First-principles data

Formula & Symmetry & Case & Method & Energy of formation [eV] \\
\hline
trigonal Cd₃SSeTe & P3m1 & neutral missing S atom (V_S), 24-atom supercell, referenced to the pure elements & PET-OMAD-S (machine-learned potential) & 2.60 \\